Calculated properties

crystal	case	functional	remark	result
the reaction Ni(EtCp)2* → Ni(cyclo[C(CHCH3)CHCHCHCH])(EtCp)* + H* on Ni/Si-terminated NiSi(111) precovered with 3.9 I per nm²	1.54 nm² cell	rev-vdW-DF2	this method missed its lab check on clean surfaces' barriers; the layer rearranges into a higher form than its reference, and a lower one may exist	E$_{TS}$ − E$_{IS}$, with the adsorbed reactant as initial state 0.96 eV; change in apparent activation energy relative to the clean surface, both measured from the gas phase 0.38 eV
O outdiffusion at Ir(211) (stepped surface)	the most weakly bound atom of an adsorbed layer of 5.5 O atoms/nm² (4 per cell), with the others left on the surface, from its most stable site up to 2.15 Å deep to that on the surface	rev-vdW-DF2	not checked against measurements; the highest saddle may be that of a move along the surface; rough, as the saddle is mainly a motion of other atoms; the saddle leads to a state with a displaced host atom	zero-point vibrational energy (ZPVE) correction to the barrier height -0.05 eV; kinetic prefactor (300 °C) 1.1e+13 s⁻¹
CHCHNH$_2$ adsorbed on the Al-terminated Ni$_2$Al$_3$(10-11) surface	-	rev-vdW-DF2	-	d$_{min}$(C–Al), adsorbate C to surface Al 1.97 Å; d$_{min}$(N–Al), adsorbate N to surface Al 1.99 Å; maximum C–H bond distance in the adsorbate 1.11 Å; r(C–C) within the adsorbate 1.51 Å; intramolecular C–N bond length of the adsorbed species 1.53 Å; intramolecular N–H bond length of the adsorbed species 1.03 Å
decomposition of adsorbed Mo(CO)6 to adsorbed Mo(CO)5 and adsorbed CO on Mo(321) with 10.8 preadsorbed H atoms per nm²	lateral cell area: 1.67 nm²	r²SCAN+rVV10//rev-vdW-DF2	the same calculation in rev-vdW-DF2 missed its lab check on clean surfaces' barriers; the saddle has no imaginary mode on a rigid slab	transition-state energy referenced to the vapor-phase reactant -4.12 eV